When gaseous LaCl3(SMe2) (name: trichloro(dimethyl sulfide)lanthanum) is calculated with binary-encounter-Bethe (BEB) theory on Hartree-Fock orbitals with an ωB97M-V threshold (remark: not checked against measurements; Hartree-Fock's electronic state may differ from DFT's), the total electron-impact ionization cross section at 100 eV is 22.0 Å², the total electron-impact ionization cross section at 200 eV is 17.1 Å², the total electron-impact ionization cross section at 500 eV is 9.80 Å² and the total electron-impact ionization cross section at 1000 eV is 5.88 Å².

We ran rev-vdW-DF2 on the elementary step RhH* → Rh* + H* on the (110) surface of RhAl with mixed Al/Rh termination (remark: this method missed its lab check) and found that its activation barrier from the adsorbed reactant is 0.14 eV.

We ran PBEsol at r2SCAN's lattice on a complex of nitrogen at an interstitial site and sulfur on a lattice site (N<sub>i</sub>–S<sub>Si</sub>) in diamond cubic Si in Fd-3m, cubic (charge +1, Cs symmetry, local vibrational mode: the 2nd highest of 3) and found that its harmonic wavenumber (64-site cell, one k-point) is 689 cm-1.

We ran r2SCAN-D4//ωB97X-D3(BJ) on the gas-phase dipolar dissociation e⁻ + Ni(CO)<sub>2</sub> → Ni(CO)⁻ + CO⁺ + e⁻ (remark: not checked against measurements) and found that its thermochemical threshold energy at 0 K is 15.27 eV.

We ran r²SCAN on a Ga atom (bonded to 4 O at 1.85 to 1.89 Å) in amorphous In-Ga-Zn oxide (In:Ga:Zn = 1:2:1) (defect-free, quenched sample 2) (remark: such values missed their lab check; a learned potential made the glass) and found that its quadrupole coupling C_Q of ⁷¹Ga is 14.2 MHz and its field-gradient asymmetry η is 0.26.

When a surface O atom (bonded to 4 In; 2.2 Å below the surface's top heavy atom; one of 3 alike) of (111) facet of In<sub>2</sub>O<sub>3</sub> in the bixbyite structure, hydroxylated to 3.4 bridging OH per nm² is calculated with HSE06 ΔSCF on r2SCAN+rVV10 geometries, the core-level O 1s binding energy (from the vacuum level, calibrated to one measured line) is 533.52 eV and the core-level O 1s binding-energy shift (relative to the substrate's own line) is -0.30 eV.

We ran r2SCAN-D4//ωB97X-D3(BJ) on the product complex of the vapor-phase ligand redistribution Ni(CH<sub>2</sub>CHCH<sub>2</sub>)<sub>2</sub> + AlH<sub>3</sub> → NiH(CH<sub>2</sub>CHCH<sub>2</sub>) + AlH<sub>2</sub>(CH<sub>2</sub>CHCH<sub>2</sub>) (singlet) (remark: not checked against measurements) and found that its enthalpy at 298 K relative to the separated reactants is -114.3 kJ/mol.

When the gas-phase EI fragmentation TeHF + e⁻ → [TeH]⁺ + F + 2e⁻ is calculated with CCSD(T)//ωB97X-D3(BJ) (remark: not checked against measurements), the thermochemical threshold energy at 0 K is 12.41 eV.

When an O atom (neighbours Zn at 1.88 Å (which has 3 O), Zn at 1.95 Å (4 O), Zn at 1.99 Å (4 O), Zn at 2.00 Å (4 O); 3.8 Å from the defect) at an O vacancy holding one H (charge -1; as H on metal; the missing O was bonded to 3 In and 1 Zn; nearest metals In at 1.7 Å, Zn at 2.0 Å, Zn at 2.2 Å, Zn at 2.7 Å and Zn at 3.0 Å) in amorphous In-Zn mixed oxide with a molar In-to-Zn ratio of 1:3 is calculated with r²SCAN (remark: such values missed their lab check; a learned potential made the glass; it may ionize in a larger cell; metals trap two of the electrons, and in HSE06 such forms are almost never as stable as charge +1), the quadrupole coupling C_Q of ¹⁷O is 3.41 MHz and the field-gradient asymmetry η is 0.15.

When an O atom (bonded to 2 In and 1 Zn at 1.96 to 2.06 Å) in amorphous In-Ga-Zn-O (In:Ga:Zn = 2:1:3) (defect-free, quenched sample 2) is calculated with HSE06 on r2SCAN geometries (remark: such values missed their lab check; a learned potential made the glass), the quadrupole coupling C_Q of ¹⁷O is -3.84 MHz.

We ran optB88-vdW//rev-vdW-DF2 on the ring-opening step cyclo[CCHCHCHCHCH]* → CHCHCHCHCCH* on N/Ti-terminated TiN(100) (remark: the same calculation in rev-vdW-DF2 missed its lab check) and found that its activation barrier from the adsorbed reactant is 2.74 eV.

When interstitial H near the Al<sub>2</sub>O<sub>3</sub>/GaN(0001) interface (4.6 Å into the amorphous Al2O3 from interface 2, the N face, (000-1), of GaN against Al2O3, bonded to 1 O at charge +1, bonded to 1 Al at charge -1) is calculated with TASK (remark: one site in one model; a metastable level in HSE06; the same calculation in HSE06 missed its lab check), the transition level above valence band of GaN (0/-1) is 0.34 eV.

We ran BEEF-vdW on rev-vdW-DF2 geometries on an ordered monolayer of the carboxylic acid C13H26O2 (R-COOH → RCOO* + ½ H2, R = dodecyl) on unmodified cobalt (0001) (5.44 molecules per nm², 2 per cell) (remark: this kind of calculation missed its lab check; such changes were mostly too negative) and found that its change in work function on coating is -1.40 eV.

When an M-phase (P21/c) ZrO<sub>2</sub> (011) film with 8 layers of metal ions and vacuum on both sides (with 3 × (O replaced by NH) on each face per 38 Å² cell) is calculated with r2SCAN+rVV10 (remark: not checked against measurements), the mean cation Bader charge in cation layer 1 (counted from the surface, mean of both faces) is 2.52 e, the mean cation Bader charge in cation layer 2 (counted from the surface, mean of both faces) is 2.60 e, the mean cation Bader charge in cation layer 3 (counted from the surface, mean of both faces) is 2.66 e and the mean cation Bader charge in cation layer 4 (counted from the surface, mean of both faces) is 2.67 e.

We ran rev-vdW-DF2//r2SCAN+rVV10 on MoCl5 adsorbed on bare C54-TiSi2(001) (1.57 nm² cell) (remark: not checked against measurements; the slab has a lower form) and found that its molecular adsorption energy (negative if bound) is -7.02 eV.

When the gas-phase reaction PH2(vinyl) → PH + C2H4 is calculated with r2SCAN-D4//PBE0-D3(BJ) (remark: not checked against measurements), the reaction enthalpy at 298 K is 193.8 kJ/mol.